First-principles data

MACE-MPA-0 (machine-learned potential) run on Y₂Fe₃RuGe₄ [C222] finished: formation energy per atom = -0.5 eV per atom
hybrid DFT (HSE06) run on Cs₂PtBi₂ [Cmcm] finished: formation energy per atom = -0.5 eV per atom